DFT results

compound; symmetry; method; net moment [μB/atom]
CoRh4; I4/m; HSE12s; 1.21